Simulation summary

At the harmonic transition-state theory on RPBE//rev-vdW-DF2 level, the reaction CpH* → (Cp)* + H* on Mo(110) shows a log10 of the forward rate constant in s⁻¹ (200 °C) of 11.3, a log10 of the forward rate constant in s⁻¹ (300 °C) of 11.7, a log10 of the forward rate constant in s⁻¹ (400 °C) of 11.9, a log10 of the backward rate constant in s⁻¹ (300 °C, per site at unit coverages) of 5.0 and a log10 of the reaction probability per collision from the gas (300 °C) of 0.0.

At the harmonic transition-state theory on optB88-vdW//rev-vdW-DF2 level, CH₃CO(a) → CH₃C(a) + O(a) on the Ru(101̄1) facet (remark: the same calculation in rev-vdW-DF2 missed its lab check on barriers) shows a log10 of the forward rate constant in s⁻¹ (200 °C) of 7.7, a log10 of the forward rate constant in s⁻¹ (300 °C) of 8.6, a log10 of the forward rate constant in s⁻¹ (400 °C) of 9.3 and a log10 of the backward rate constant in s⁻¹ (300 °C, per site at unit coverages) of -1.9.

According to harmonic transition-state theory on RPBE//rev-vdW-DF2, the surface reaction COOH_ads → CO₂_ads + H_ads on Al₃Sc(111), Al/Sc termination has a log10 of the forward rate constant in s⁻¹ (200 °C) of 8.4, a log10 of the forward rate constant in s⁻¹ (300 °C) of 9.3, a log10 of the forward rate constant in s⁻¹ (400 °C) of 9.9 and a log10 of the backward rate constant in s⁻¹ (300 °C, per site at unit coverages) of 4.0.

At the harmonic transition-state theory on RPBE//rev-vdW-DF2 level, the reaction Ti(N(CH3)2)* + H* → Ti* + HN(CH3)2* on Si-terminated C49-TiSi2(021) (axes a < c < b) shows a log10 of the forward rate constant in s⁻¹ (200 °C, per site at unit coverages) of -12.1, a log10 of the forward rate constant in s⁻¹ (300 °C, per site at unit coverages) of -7.9, a log10 of the forward rate constant in s⁻¹ (400 °C, per site at unit coverages) of -5.0 and a log10 of the backward rate constant in s⁻¹ (300 °C, per site at unit coverages) of 1.5.

According to harmonic transition-state theory on rev-vdW-DF2, Al(CH₃)F(a) → Al(CH₃)(a) + F(a) on the Rh(111) facet (remark: this method missed its lab check on barriers) has a log10 of the forward rate constant in s⁻¹ (200 °C) of -1.8, a log10 of the forward rate constant in s⁻¹ (300 °C) of 0.9, a log10 of the forward rate constant in s⁻¹ (400 °C) of 2.8 and a log10 of the backward rate constant in s⁻¹ (300 °C, per site at unit coverages) of 12.1.

At the harmonic transition-state theory on rev-vdW-DF2 level, the reaction MoO2Br2* + SiH3* → MoO2Br* + SiH3Br* on Si-terminated Mo3Si(110) (remark: this method missed its lab check on barriers; close to its periodic image, so may depend on the cell's size; a lower path, on which other bonds change too, may exist) shows a log10 of the forward rate constant in s⁻¹ (200 °C, per site at unit coverages) of 3.3, a log10 of the forward rate constant in s⁻¹ (300 °C, per site at unit coverages) of 5.0, a log10 of the forward rate constant in s⁻¹ (400 °C, per site at unit coverages) of 6.1 and a log10 of the backward rate constant in s⁻¹ (300 °C, per site at unit coverages) of 5.8.

According to harmonic transition-state theory on RPBE//rev-vdW-DF2, the surface reaction Ti(NH₃)F₄_ads → TiF₄_ads + NH₃_ads at the N/Ti-terminated (100) surface of TiN has a log10 of the forward rate constant in s⁻¹ (200 °C) of 1.0, a log10 of the forward rate constant in s⁻¹ (300 °C) of 3.1 and a log10 of the forward rate constant in s⁻¹ (400 °C) of 4.6.

According to harmonic transition-state theory on rev-vdW-DF2, the splitting of surface-bound Al(N(CH₃)₂)I into adsorbed Al(N(CH₃)₂) and one iodine adatom on an Al₃Ta(110) slab terminated by aluminum (remark: this method missed its lab check on barriers) has a log10 of the forward rate constant in s⁻¹ (200 °C) of 5.1, a log10 of the forward rate constant in s⁻¹ (300 °C) of 6.3, a log10 of the forward rate constant in s⁻¹ (400 °C) of 7.2 and a log10 of the backward rate constant in s⁻¹ (300 °C, per site at unit coverages) of 12.0.

According to harmonic transition-state theory on RPBE//rev-vdW-DF2, BH₂N(C(CH₃)(NCH(CH₃)₂))(CH(CH₃)₂)* → iPr-amd* + BH₂* on Co(0001) (iPr-amd: N,N'-diisopropylacetamidinate) (remark: the reactant is unbound in this method, so this means little) has a log10 of the forward rate constant in s⁻¹ (200 °C) of 2.9, a log10 of the forward rate constant in s⁻¹ (300 °C) of 4.7 and a log10 of the forward rate constant in s⁻¹ (400 °C) of 6.1.

According to harmonic transition-state theory on RPBE//rev-vdW-DF2, Ir(CH₂CHCH₂)₂(a) → Ir(CH₂CHCH₂)(CH₂CCH₂)(a) + H(a) on the Ir(111) facet (remark: the barrier may be far too high, as the path may not begin at the reactant's lowest pose) has a log10 of the forward rate constant in s⁻¹ (200 °C) of 9.8, a log10 of the forward rate constant in s⁻¹ (300 °C) of 10.4, a log10 of the forward rate constant in s⁻¹ (400 °C) of 10.9 and a log10 of the backward rate constant in s⁻¹ (300 °C, per site at unit coverages) of 7.1.

At the harmonic transition-state theory on rev-vdW-DF2 level, the reaction AlH3(N(CH3)3)* → AlH3* + N(CH3)3* on Al-terminated θ-CuAl2(001) precovered with 2.2 acac per nm² (1.83 nm² cell, acac: acetylacetonate) (remark: this method missed its lab check on clean surfaces' barriers; the surface itself rearranges; the layer rearranges into a higher form than its reference, and a lower one may exist; the layer has a lower arrangement that the search missed; only an estimate, as no saddle converged; may be too fast, as any rise to the separated fragments isn't counted) shows a log10 of the forward rate constant in s⁻¹ (200 °C) of 3.8, a log10 of the forward rate constant in s⁻¹ (300 °C) of 5.6 and a log10 of the forward rate constant in s⁻¹ (400 °C) of 6.8.

At the harmonic transition-state theory on r²SCAN+rVV10//rev-vdW-DF2 level, the decomposition of adsorbed SiH₂N(C(CH₃)(NCH(CH₃)₂))(CH(CH₃)₂) to adsorbed SiHN(C(CH₃)(NCH(CH₃)₂))(CH(CH₃)₂) and adsorbed H on Cu(111) (remark: the same calculation in rev-vdW-DF2 missed its lab check on barriers) shows a log10 of the forward rate constant in s⁻¹ (200 °C) of 9.6, a log10 of the forward rate constant in s⁻¹ (300 °C) of 10.2, a log10 of the forward rate constant in s⁻¹ (400 °C) of 10.7 and a log10 of the backward rate constant in s⁻¹ (300 °C, per site at unit coverages) of 10.8.

At the harmonic transition-state theory on rev-vdW-DF2 level, the reaction NH* → H* + N* on Mo/N-terminated β-Mo2N(001) (remark: this method missed its lab check on barriers) shows a log10 of the forward rate constant in s⁻¹ (200 °C) of 2.9, a log10 of the forward rate constant in s⁻¹ (300 °C) of 4.7, a log10 of the forward rate constant in s⁻¹ (400 °C) of 6.0 and a log10 of the backward rate constant in s⁻¹ (300 °C, per site at unit coverages) of 2.5.

According to harmonic transition-state theory on r²SCAN+rVV10//rev-vdW-DF2, CH₃CH₂CH₂CH(a) → CH₃CH₂CH₂C(a) + H(a) on the W(110) facet (remark: the same calculation in rev-vdW-DF2 missed its lab check on barriers) has a log10 of the forward rate constant in s⁻¹ (200 °C) of 11.7, a log10 of the forward rate constant in s⁻¹ (300 °C) of 12.1, a log10 of the forward rate constant in s⁻¹ (400 °C) of 12.4 and a log10 of the backward rate constant in s⁻¹ (300 °C, per site at unit coverages) of 2.9.

According to harmonic transition-state theory on r²SCAN+rVV10//rev-vdW-DF2, the reaction cyclo[C(CH2CH3)(Si)CHCHCHCH]* → (EtCp)* + Si* on Ru/Si-terminated CsCl-type RuSi(110) (remark: the same calculation in rev-vdW-DF2 missed its lab check on barriers) has a log10 of the forward rate constant in s⁻¹ (200 °C) of 6.6, a log10 of the forward rate constant in s⁻¹ (300 °C) of 7.9, a log10 of the forward rate constant in s⁻¹ (400 °C) of 8.8 and a log10 of the backward rate constant in s⁻¹ (300 °C, per site at unit coverages) of 8.9.

According to harmonic transition-state theory on rev-vdW-DF2, the surface reaction AlClF₂* → AlClF* + F* on the Al-terminated γ-TiAl(110) surface (remark: this method missed its lab check on barriers) has a log10 of the forward rate constant in s⁻¹ (200 °C) of 5.9, a log10 of the forward rate constant in s⁻¹ (300 °C) of 7.2, a log10 of the forward rate constant in s⁻¹ (400 °C) of 8.1, a log10 of the backward rate constant in s⁻¹ (300 °C, per site at unit coverages) of 10.7 and a log10 of the reaction probability per collision from the gas (300 °C) of 0.0.